Relaxed structures from a DFT study of the reaction SiH2Cl2* → SiH2Cl* + Cl* on Co/Si-terminated CoSi(100) precovered with 3.4 CH2CHCH2 per nm²

They can include metastable forms and reference structures, such as a clean host or a free molecule. Learned potentials proposed many of the starting structures, and made any amorphous part.

A slab (C12Co48H20Si48), relaxed in rev-vdW-DF2 with the first 48 atoms held:
128
Lattice="12.4992 0 0 -3.1248 9.3744 0 0 0 25" pbc="T T F"
Co 0 2.219 6
Co 6.25 2.219 6
Co 3.125 5.344 6
Co 9.374 5.344 6
Co 0 8.469 6
Co 6.25 8.469 6
Si 0.983 0 6.055
Si 7.232 0 6.055
Si 4.107 3.125 6.055
Si 10.357 3.125 6.055
Si 0.983 6.25 6.055
Si 7.232 6.25 6.055
Si 4.687 0.58 6.874
Si 10.937 0.58 6.874
Co 2.468 1.562 6.929
Co 8.718 1.562 6.929
Si 1.562 3.704 6.874
Si 7.812 3.704 6.874
Co -0.657 4.687 6.929
Co 5.593 4.687 6.929
Si -1.562 6.829 6.874
Si 4.687 6.829 6.874
Co 2.468 7.812 6.929
Co 8.718 7.812 6.929
Co 4.687 2.468 8.21
Co 10.937 2.468 8.21
Co 1.562 5.593 8.21
Co 7.812 5.593 8.21
Co -1.562 8.718 8.21
Co 4.687 8.718 8.21
Si 0.58 1.562 8.264
Si 6.829 1.562 8.264
Si 3.704 4.687 8.264
Si 9.954 4.687 8.264
Si 0.58 7.812 8.264
Si 6.829 7.812 8.264
Co 5.344 0 9.139
Co 11.594 0 9.139
Si 3.125 0.983 9.084
Si 9.374 0.983 9.084
Co 2.219 3.125 9.139
Co 8.469 3.125 9.139
Si 0 4.107 9.084
Si 6.25 4.107 9.084
Co -0.906 6.25 9.139
Co 5.344 6.25 9.139
Si 3.125 7.232 9.084
Si 9.374 7.232 9.084
Co 0.022 2.238 10.417
Co 6.258 2.213 10.414
Co 3.129 5.355 10.419
Co 9.395 5.351 10.425
Co 0.032 8.488 10.418
Co 6.266 8.473 10.408
Si 0.993 0.019 10.469
Si 4.096 3.114 10.493
Si 10.364 3.123 10.497
Si 0.981 6.246 10.506
Si 7.236 6.25 10.487
Si 4.104 9.363 10.49
Si 4.72 0.55 11.324
Si 10.943 0.551 11.324
Co 8.72 1.52 11.318
Si 1.573 3.688 11.334
Si 7.819 3.703 11.279
Co 5.611 4.638 11.291
Si -1.534 6.821 11.299
Si 4.699 6.79 11.29
Co 8.709 7.821 11.31
Co 2.472 1.541 11.388
Co -0.658 4.671 11.399
Co 2.483 7.776 11.384
Co -1.509 8.731 12.534
Co 10.953 2.404 12.569
Co 4.705 2.451 12.581
Co 1.562 5.583 12.598
Co 7.88 5.641 12.605
Co 4.734 8.672 12.562
Si 0.585 1.524 12.834
Si 6.846 1.536 12.814
Si 3.705 4.667 12.847
Si 9.993 4.66 12.826
Si 0.605 7.788 12.836
Si 6.848 7.83 12.841
Co 8.448 3.102 13.339
Co 5.412 6.141 13.344
Si 6.348 4.032 13.433
Si 9.475 7.205 13.399
Co 2.236 3.057 13.493
Co 2.314 9.28 13.479
Si 3.273 0.854 13.601
Si 9.387 0.949 13.581
Si 0.074 3.975 13.623
Co -0.952 6.253 13.556
Si 3.287 7.074 13.604
Co 8.506 9.252 13.591
C 5.949 0.423 15.432
C 2.711 0.902 15.441
C 2.014 2.22 15.426
C 11.005 0.543 15.485
C 9.516 0.731 15.493
C 2.692 3.447 15.479
H 10.918 3.823 15.541
C -0.533 4.152 15.462
C -0.422 5.638 15.468
C 3.071 7.265 15.522
C 2.258 8.517 15.491
H 7.027 0.524 15.555
H 3.775 3.463 15.631
C -1.516 6.509 15.556
C 8.504 8.665 15.602
H 2.02 0.08 15.659
H 5.377 1.304 15.724
H 11.596 1.439 15.685
H 0.955 2.198 15.675
H 0.574 6.045 15.657
H 1.199 8.408 15.737
H 2.169 4.336 15.832
H 10.006 6.099 15.833
H 7.892 7.784 15.824
H 5.869 9.195 15.825
H -1.333 7.535 15.874
H 2.571 6.42 16.011
H 4.065 7.407 15.975
H 9.518 8.632 16
H 9.188 1.593 16.091
H 3.536 0.879 16.166
H 0.063 3.678 16.255
